Computed values

At the HSE06 level, Mg on Zn's site next to interstitial O in InGaZnO4 (P2/m) (Ga and Zn ordered in rows, charge +1, spin 1/2, about Cs symmetry, nucleus: Zn with 4 O at 1.98 to 2.00 Å, 3.08 Å from the atom with the most spin, mean of 2 alike) (remark: the isotropic part lacks core polarization) shows a smallest-magnitude principal value of the ⁶⁷Zn hyperfine tensor of -0.37 MHz, an intermediate-magnitude principal value of the ⁶⁷Zn hyperfine tensor of -0.66 MHz and a ⁶⁷Zn HFC tensor eigenvalue of greatest magnitude of -0.69 MHz.